| Crystal | Symmetry | Theory | Magnetic moment [μ_B/atom] |
|---|---|---|---|
| potassium lanthanum manganese oxide (K2La2Mn3O10) | I4/mmm | PBE+U | 0.53 |